Calculated properties

Formula, Space group, Case, Method, Remark, Ionization energy [eV], measured
Eu2PdH4 (0 1 0) surface, "Pnma, No. 62", "terminated by H over Eu2PdH2, from the bulk band edges", hybrid DFT (HSE06), -, 3.6, -
GdY15O24, C2, "(110) surface, ending in YO2 over Y2O2, YO2 and Y, from the bulk band edges", hybrid DFT (HSE06), -, 5.9, -
K2Na2IrO4 (0 0 1) surface, "P21/c, No. 14", "terminated by half a plane of K over O, Na2O, KIrO, O, O, KIrO, Na2O, O and 2 K, from the bulk band edges", DFT (r2SCAN), -, 2.4, -
NaNbO2F2 (1 0 -1) surface, "P21/c, No. 14", "terminated by half a plane of F over half a plane of F and O, from the bulk band edges", hybrid DFT (HSE06), -, 9.5, -
tetragonal zircon BiVO4 (1 0 1) surface, "I41/amd, No. 141", "terminated by Bi over 2 O, from the bulk band edges", hybrid DFT (HSE06), -, 6.6, -
Wadsley–Roth Nb12WO33 (1 0 -1) surface, -, "terminated by O over half a plane of Nb, half a plane of O, O (out of 3 O), half a plane of Nb, 2 O (out of 3 O), half a plane of O, half a plane of Nb and O, from the bulk band edges", DFT (r2SCAN), -, 6.7, -
C10H8N14Zn (0 0 1) surface, "P-1, No. 2", "terminated by H over N, from the bulk band edges", hybrid DFT (HSE06), -, 6.0, -
Ba3CoNb2O9, P-3m1, "(01-12) surface, ending in half a plane of O over BaNbO, from the bulk band edges", hybrid DFT (HSE06), -, 5.6, -
Al7BN8, Cm, "(001) surface, ending in AlBN2 over Al2N2, from the bulk band edges", hybrid DFT (HSE06), -, 7.0, -
Ba(PF6)F (0 0 1) surface, "P-1, No. 2", "terminated by half a plane of F over F and F, from the bulk band edges", DFT (r2SCAN), -, 8.5, -
Ga2Si2O7 (0 1 0) surface, "P21/c, No. 14", "terminated by 2 O over Ga, from the bulk band edges", hybrid DFT (HSE06), -, 9.2, -
Cu(SCN)2 (1 0 0) surface, "P-1, No. 2", "terminated by S over C, from the bulk band edges", r²SCAN+rVV10, -, 6.4, -
Cs3(HSeO4)(SeO4), "P21/m, No. 11", "(0 0 1) surface plane, terminated by O over Cs, from the bulk band edges", DFT (r2SCAN), -, 6.3, -
LiSr3IrO6 (1 1 0) surface, "C2/c, No. 15", "terminated by Sr over O, from the bulk band edges", DFT (r2SCAN), -, 2.6, -
KHgSbS3 (0 0 1) surface, "C2/c, No. 15", "terminated by K over Sb, from the bulk band edges", hybrid DFT (HSE06), -, 4.8, -
Zn2BeO3 (1 0 0) surface, "Imm2, No. 44", "terminated by Zn2BeO3 over Zn2BeO3, from the bulk band edges", hybrid DFT (HSE06), -, 6.9, -
cubic BaSnO3 (1 0 0) surface, -, "terminated by BaO over SnO2, from the bulk band edges", DFT (r2SCAN), -, 4.0, BaSnO3 (Pm-3m): ionisation energy = 7.01 eV
Cd5SeS4 (01-120) surface, "R3m, No. 160", "terminated by Cd5SeS4 over Cd5SeS4, from the bulk band edges", r²SCAN+rVV10, -, 6.0, -
Ba5Bi2O10, Cc, "(001) surface, ending in half a plane of O over Ba and O, from the bulk band edges", hybrid DFT (HSE06), -, 3.8, -
YAsTe (1 0 2) surface, "Pnma, No. 62", "terminated by half a plane of As over Te, from the bulk band edges", r²SCAN+rVV10, -, 5.4, -
Hg2P3Cl (1 1 0) surface, "C2/c, No. 15", "terminated by P over Hg, from the bulk band edges", hybrid DFT (HSE06), -, 5.9, -
Zn8TeSe7, F-43m, "(100) surface, ending in half a plane of Zn over 4 Se, from the bulk band edges", hybrid DFT (HSE06), -, 5.8, -
RbK2PdF5 (1 0 1) surface, "P4/mbm, No. 127", "terminated by F (out of RbPdF) over F, K, K and F, from the bulk band edges", DFT (r2SCAN), -, 6.5, -
Hg2ZnS3 (1 1 0) surface, "Cmc21, No. 36", "terminated by S over HgZnS, from the bulk band edges", DFT (r2SCAN), -, 5.8, -
Zr6O11 (0 1 0) surface, "Pmm2, No. 25", "terminated by Zr3O6 over Zr3O5, from the bulk band edges", DFT (r2SCAN), -, 2.8, -
8H-ZnS, P63mc, "(10-10) surface, ending in Zn2S2 over Zn3S3, from the bulk band edges", DFT (r2SCAN), -, 6.5, ZnS (phase not stated): ionisation energy = 7.5 eV
U(P2S6)2 (1 1 0) surface, "I41/a, No. 88", "terminated by half a plane of S over half a plane of S, S, P, P, S, S, S, U, S, S, S, P, P, S and 2 S, from the bulk band edges", r²SCAN+rVV10, -, 6.1, -
Sr2VO4 (1 0 0) surface, "Pna21, No. 33", "terminated by O over SrO, from the bulk band edges", hybrid DFT (HSE06), "The ionisation energy lies outside the usual range, so it may be wrong", 4.2, -
Cd4TeSeS2 (1 1 0) surface, "I-42m, No. 121", "terminated by Cd2TeSe over Cd, from the bulk band edges", hybrid DFT (HSE06), -, 6.3, -
NiC2O4 (0 0 1) surface, "P21/c, No. 14", "terminated by O over O and C, from the bulk band edges", r²SCAN+U, -, 8.0, -
monoclinic LaSc3(BO3)4 (0 0 1) surface, "C2/c, No. 15", "terminated by O over O and B, from the bulk band edges", hybrid DFT (HSE06), -, 7.9, -
NaBC4O8, Cmcm, "(100) surface, ending in O over O and C, from the bulk band edges", hybrid DFT (HSE06), -, 8.9, -